* Mg6CdZnO8 (space group P4/mmm), holes: r²SCAN + SOC peak τ-scaled power factor σS²/τ at 900 K under the constraint abs(S) ≥ 100 μV K⁻¹ 21 ×10¹⁰ W/(m K² s)